Computed values

DFT (r2SCAN) run on Sb2O2(Se2O5)(SeO3)2 [Pc] finished: ∂Eg/∂p = 73.6 meV/GPa, calculated derivative of the band gap with respect to ln V = -3.13 eV, calculated rate of change of the minimum vertical gap with the natural logarithm of volume = -3.13 eV, modulus of hydrostatic compression = 42.5 GPa